Simulation summary

Crystal & System & Functional & Remark & Result \\
\hline
initially clean, siloxane-terminated α-quartz SiO2(0001) surface after adsorption of 1.4 HBr molecules per nm² & 1.44 nm^2 surface supercell & r2SCAN+rVV10 & a rebuilt layer, which a real surface needn't reach & average Bader charge on added Br atoms coordinated to 1 Si -0.72 e; r(Br-Si), average bond length for added Br atoms bonded to 1 Si 2.175 Å \\
AlN(10-10), with one F on each top Al and one H on each top N, after replacing 4.3 N per nm² by 3 F each & 0.93 nm^2 surface supercell & r2SCAN+rVV10 & a rebuilt layer, which a real surface needn't reach & average Bader charge of added F bonded to 2 Al, at least one of which lies more than 0.6 Å above it -0.93 e; average F-Al bond length for added F bonded to 2 Al (at least one of them more than 0.6 Å above the F) 1.822 Å \\
hydroxylated monoclinic HfO2(-111), with 2.3 terminal OH and 2.3 bridging OH per nm², after adsorbing 3.1 HF per nm² & 1.31 nm² cell & r2SCAN+rVV10 & - & average Bader charge on added H atoms coordinated to 1 O 0.65 e; r(H-O), average bond length for added H atoms bonded to 1 O 0.986 Å \\
initially bare a-Al2O3 with 5.4 HCl adsorbed per nm² & 1.11 nm^2 surface supercell & r2SCAN+rVV10 & a rebuilt layer, which a real surface needn't reach; one patch of a glass that a learned potential made & average Bader charge on added H atoms coordinated to 1 O 0.62 e; r(H-O), average bond length for added H atoms bonded to 1 O 0.976 Å \\
β-Si3N4(0001) with 6.0 F and 6.0 NH per nm², after adsorbing 2.7 HF per nm² & 1.50 nm² cell & r2SCAN+rVV10 & a rebuilt layer, which a real surface needn't reach & average Bader charge on added H atoms coordinated to 1 N 0.49 e; r(H-N), average bond length for added H atoms bonded to 1 N 1.028 Å \\
initially bare Cu(100), after adsorbing 7.9 I per nm² & 1.01 nm² cell & r2SCAN+rVV10 & a rebuilt layer, which a real surface needn't reach & average Bader charge on added I atoms coordinated to 2 Cu -0.34 e; r(I-Cu), average bond length for added I atoms bonded to 2 Cu 2.623 Å \\
initially bare C-type (bixbyite) In2O3(111) after 2-for-1 substitution of F for O at 6.8 O sites per square nanometer & 1.78 nm^2 surface supercell & r2SCAN+rVV10 & a rebuilt layer, which a real surface needn't reach & average Bader charge on added F atoms coordinated to 2 In -0.76 e; r(F-In), average bond length for added F atoms bonded to 2 In 2.153 Å \\
initially clean wurtzite ZnO(10-10) surface after adsorption of 6.0 HF molecules per nm² & 1.34 nm^2 surface supercell & r2SCAN+rVV10 & a rebuilt layer, which a real surface needn't reach & average Bader charge on added F atoms coordinated to 1 Zn -0.78 e; r(F-Zn), average bond length for added F atoms bonded to 1 Zn 1.913 Å \\
InP(110) slab, initially bare, with Cl surface coverage of 4.1 atoms per square nanometre & 1.47 nm^2 surface supercell & r2SCAN+rVV10 & a rebuilt layer, which a real surface needn't reach & average Bader charge on added Cl atoms coordinated to 2 In -0.62 e; r(Cl-In), average bond length for added Cl atoms bonded to 2 In 2.554 Å \\
H/Ru(0001) with 7.9 H atoms nm⁻² adsorbed on the originally clean surface & 0.76 nm^2 surface supercell & r2SCAN+rVV10 & - & average Bader partial charge on added H in an fcc hollow with 3-fold Ru coordination -0.28 e; average d(H–Ru) (added H at fcc site, bound to 3 Ru) 1.888 Å \\
initially bare a-InGaZnO4 with 6.0 HF adsorbed per nm² & 1.16 nm^2 surface supercell & r2SCAN+rVV10 & a rebuilt layer, which a real surface needn't reach; one patch of a glass that a learned potential made & mean Bader charge (added F bonded to 1 In and 1 Zn) -0.77 e; mean F-In bond length (added F bonded to 1 In and 1 Zn) 2.099 Å; mean F-Zn bond length (added F bonded to 1 In and 1 Zn) 2.096 Å \\
Si(100)-(2×1):H (one H on each dimer atom) after adsorbing 2.5 HCl per nm² & 1.18 nm^2 surface supercell & r2SCAN+rVV10 & a rebuilt layer, which a real surface needn't reach & average Bader charge on added H atoms coordinated to 1 Si -0.66 e; r(H-Si), average bond length for added H atoms bonded to 1 Si 1.488 Å \\